formula  method  remark  result
gaseous RuF2  ωB97M-V//PBE0-D3(BJ)  spin-orbit coupling is treated only roughly  energy of the broken-symmetry triplet relative to the quintet 53.8 kJ/mol
gaseous CoBr3  ωB97M(2)//PBE0-D3(BJ)  -  energy of the broken-symmetry triplet relative to the quintet 75.6 kJ/mol
gaseous VBr  ωB97M-V//PBE0-D3(BJ)  -  energy of the broken-symmetry triplet relative to the quintet 55.3 kJ/mol
gaseous MoO  r2SCAN-D4//PBE0-D3(BJ)  -  energy of the broken-symmetry triplet relative to the quintet 43.8 kJ/mol; energy of the broken-symmetry singlet relative to the quintet 69.9 kJ/mol